With DFT-PBEsol, we obtain for a (110)-oriented TiRh8 surface (space group I4/mmm) (22.8-Å-thick slab) a computed energy band gap of 0.00 eV.